{"compound": "RhSiAsP", "space_group": "No. 4", "method": "r²SCAN", "magnetic moment [μB per atom]": 0.00}
{"compound": "Bi3HfTiTa11O36", "space_group": "No. 1", "system": "(010) slab", "method": "r²SCAN", "surface energy [J/m²]": 0.94}
{"compound": "Mn2CoSn3", "space_group": "No. 65", "system": "(001) slab", "method": "r²SCAN", "surface energy [J/m²]": 0.86}
{"compound": "Ca9Cd2CoZr12O36", "space_group": "No. 1", "method": "r²SCAN", "bulk modulus [GPa]": 141}
{"compound": "Ba3Ge2H2O6", "space_group": "No. 166", "method": "r2SCAN+rVV10", "volume [Å³ per atom]": 15.9}
{"compound": "SbTe2", "space_group": "No. 186", "method": "r2SCAN+D4", "formation energy [eV per atom]": -0.03}
{"compound": "diopside (CaMgSi2O6)", "system": "(110) slab", "method": "r²SCAN", "ionization energy [eV]": 7.34}
{"compound": "MoCr3C2N2", "space_group": "No. 42", "method": "r²SCAN", "formation energy [eV per atom]": -0.25}
{"compound": "KCuZnTiSe3S", "space_group": "Ama2", "system": "P on S's site", "method": "the study of a defect (r2SCAN, along one configuration coordinate)", "defect's Huang-Rhys factor": 18.2, "room-temperature width of the acceptor's emission band [eV]": 0.40}
{"compound": "KAlW2O8", "space_group": "R-3m", "method": "r²SCAN", "computed band gap [eV]": 4.89}
{"compound": "Ti3TaNbC4N", "space_group": "No. 8", "system": "(010) slab", "method": "r²SCAN", "work function [eV]": 3.45}
{"compound": "Hf4Ir2Pd2Sn2SbAs", "space_group": "R3m", "system": "(10-11) surface", "method": "r²SCAN", "remark": "may be polar", "surface energy [J/m²]": 1.91}
{"compound": "ZnInGa2As3Te", "space_group": "Cmc21", "method": "r2SCAN+rVV10", "formation energy [eV per atom]": -0.39}
{"compound": "Ni3ZnN", "space_group": "No. 221", "system": "neutral nitrogen-site vacancy (VN), at the N-rich extreme", "method": "r²SCAN", "formation energy [eV]": 0.52}
{"compound": "AgZn3ScO5", "space_group": "No. 160", "method": "r²SCAN", "magnetic moment [μB per atom]": 0.00}
{"compound": "Cs2Cd2AsI3", "space_group": "No. 115", "system": "arsenic-site vacancy (VAs)", "method": "the study of a defect in DD-RSH-CAM (on r2SCAN+rVV10's structures)", "defect's donor level by DD-RSH-CAM, below the conduction-band bottom [eV]": 1.02, "defect's acceptor level by DD-RSH-CAM, above the valence-band top [eV]": 1.87, "defect's deepest level by DD-RSH-CAM, from the nearer band edge [eV]": 1.02}